Computed values

compound, symmetry, system, method, perpendicular strain ε_⊥ along the (110) normal [%]
tetragonal BaSr₂AlO₄F, No. 140, (110) in-plane biaxial strain of -1.6%, HSE, 1.146
tetragonal Ti₇Bi, No. 139, (110) in-plane biaxial strain of +3%, r²SCAN, -1.399